Calculated properties

reconstructed C54 TiSi2(001) slab with 0.6 Br per nm² adsorbed, removal of one surface atom as Ti(g), 1.57 nm² cell / RPBE//r²SCAN+rVV10 (remark: not checked against measurements; a rebuilt layer, which a real surface needn't reach; an upper bound) / ΔE_removal at the most favorable site found, with any ligands drawn from the surface: 6.45 eV
Cl-substituted OH/Si(111) (one OH atop each outermost Si, 7.8 OH per nm² replaced), removal of one surface atom as SiCl2(g), 1.15 nm² cell / rev-vdW-DF2//r²SCAN+rVV10 (remark: not checked against measurements; an upper bound; its electronic state is in doubt) / ΔE_removal at the most favorable site found, with any ligands drawn from the surface: 5.12 eV